Formula & Space group & Case & Theory & Remark & Result \\
\hline
rhodium aluminide & Pm$\bar{3}$m & single Rh self-diffusion hop by the vacancy mechanism, d = 2.98 Å, Δ(x, y, z) = (1, 0, 0) in fractional coordinates & LAK + a wind-force scattering model & the same calculation in r2SCAN missed its lab check; the scattering model may not suit this case; its sign is often wrong in transition metals & K (= Z*$_{w}$·ρ, j ∥ jump direction, negative along the electron flow) 87 μΩ-cm \\
amorphous In2O3 & - & O atom (bonded to 4 In; 3.18 Å from the defect) at interstitial H (charge -1; as H on metal; nearest metals In at 1.8 Å, In at 2.0 Å, In at 3.1 Å, In at 3.4 Å and In at 3.4 Å) & HSE06 on r2SCAN geometries & such values missed their lab check; a learned potential made the glass; usually not the lowest form at this charge; includes a lasting rearrangement of the glass & ¹⁷O quadrupole coupling constant (C_Q) 2.26 MHz \\
anatase titanium(IV) oxide & I4$_{1}$/amd & Mn atom occupying a Ti lattice site, lowest formation energy configuration for each q & r2SCAN meta-GGA & the supercell may bias an open shell's anisotropy; not checked against measurements & minimum principal component of the elastic dipole tensor, charge state -1, Fermi level at the valence band maximum (positive for expansion) -1.7 eV; middle principal elastic dipole moment at charge -1, Fermi level at VBM (sign convention: positive expands the crystal) 4.9 eV; maximum principal elastic dipole, charge -1, E$_{F}$ − E$_{VBM}$ = 0 (positive for expansion) 4.9 eV \\
NH$_{3}$(a) → NH$_{2}$(a) + H(a) on the Mo(110) surface with a preadsorbed oxygen density of 10.7 atoms/nm² & - & slab cell with a surface area of 1.12 nm² & harmonic transition-state theory on RPBE//rev-vdW-DF2 & the layer has a lower arrangement that the search missed; the barrier may be too high, as the path starts above the reactants' lowest state; any barrier to entering the layer is left out & log10(reaction probability per collision from the gas) at 300 °C, site blocking by the layer ignored -8.2 \\